## WMo3S6Se2 (space group Imm2), neutral Se vacancy, 24-atom cell, from the pure elements
DFT-LDA results
remark: doubtful: it includes the strain energy of another functional's geometry
formation energy: 3.15 eV

## ordered SnPtS₃.₅Te₀.₅ (space group Cm, No. 8), neutral S vacancy (V_S) (site 3 of 5), relative to the pure elements, supercell of 24 atoms
hybrid DFT (HSE06) results
remark: doubtful: it includes the strain energy of another functional's geometry
formation energy: 1.65 eV

## RaB₂SnO₆ (space group R-3, No. 148), neutral Sn vacancy (V_Sn), relative to the pure elements, supercell of 40 atoms
hybrid DFT (HSE06) results
remark: doubtful: it includes the strain energy of another functional's geometry
formation energy: 13.10 eV

## Sn₂CuNiPd₄ (space group Pmmm, No. 47), neutral Sn antisite on the Pd site (Sn_Pd) (site 1 of 3), relative to the pure elements, supercell of 32 atoms
PET-OMAD-S (machine-learned potential) results
formation energy: 1.24 eV

## AlGa₂ (space group P4/mmm, No. 123), neutral Al self-interstitial (Alᵢ), 54-site supercell, μ_Ga at the Ga-rich limit
DFT (PBEsol) results
formation energy: 0.35 eV

## Ta2Co2AlSb (space group I-42d), neutral Co vacancy, 24-atom cell, from the pure elements
mBEEF results
remark: doubtful: it includes the strain energy of another functional's geometry
formation energy: 3.77 eV

## Ca₈Sr₃Ba₃ (space group P-1, No. 2), neutral Ca vacancy (V_Ca) (next to 2 Ba, 6 Ca and 4 Sr), relative to the pure elements, supercell of 28 atoms
DFT (r2SCAN) results
formation energy: 1.10 eV

## Au₆CaSi₂ (space group P4/mmm, No. 123), neutral Si vacancy (V_Si), relative to the pure elements, supercell of 36 atoms
MS1 results
remark: doubtful: it includes the strain energy of another functional's geometry
formation energy: 1.35 eV

## Mg3Y3PdCuAl (space group P3), neutral Mg interstitial, 27-atom cell, from the pure elements
hybrid DFT (HSE06) results
remark: doubtful: it includes the strain energy of another functional's geometry
formation energy: 1.55 eV

## Ni₉PdCo₃Fe₃ (space group Pm, No. 6), neutral Fe antisite on the Ni site (Fe_Ni) (site 6 of 9), relative to the pure elements, supercell of 32 atoms
BEEF-vdW results
remark: doubtful: it includes the strain energy of another functional's geometry
formation energy: 0.11 eV

## Ga₅InP₄As₂ (space group C222, No. 21), neutral P antisite on the Ga site (P_Ga) (site 2 of 3), relative to the pure elements, supercell of 24 atoms
r2SCAN+D3(BJ) results
formation energy: 2.96 eV

## ordered Sr₀.₅Ca₀.₅Ni₂Sn (space group P-6m2, No. 187), neutral Ca vacancy (V_Ca), relative to the pure elements, supercell of 32 atoms
hybrid DFT (HSE06) results
remark: doubtful: it includes the strain energy of another functional's geometry
formation energy: 3.26 eV

## TiHf₅C₃N₃ (space group P3m1, No. 156), neutral N vacancy (V_N) (site 3 of 3), relative to the pure elements, supercell of 36 atoms
DFT (r2SCAN) results
remark: doubtful
formation energy: 3.55 eV

## AuSc₄SeS₂ (space group P2/m, No. 10), neutral Se antisite on the S site (Se_S) (site 1 of 2), relative to the pure elements, supercell of 32 atoms
PET-MAD-S 1.6 (machine-learned potential) results
formation energy: 0.68 eV

## Al₂CuIr (space group Cmme, No. 67), neutral Ir vacancy (V_Ir), relative to the pure elements, supercell of 32 atoms
hybrid DFT (HSE06) results
remark: doubtful: it includes the strain energy of another functional's geometry
formation energy: 4.14 eV

## Ga₇P₃As₂Sb₂ (space group Cm, No. 8), neutral P vacancy (V_P) (site 2 of 3), relative to the pure elements, supercell of 42 atoms
SOGGA results
remark: doubtful: it includes the strain energy of another functional's geometry
formation energy: 1.99 eV